Task: estimate the PBE+D3(BJ) result for B4N3P [R-3m, No. 166] (+1.5% shear strain between [1-100] and [11-20]).
Answer: energy relative to the unstrained cell 1.485 meV/atom and shear stress 2.770 GPa

Q: What does r2SCAN give for ordered InAs0.5P0.5 [P-4m2, No. 115] (-1.2% biaxial strain in the (001) plane)?
A: The volume is 27 Å³/atom.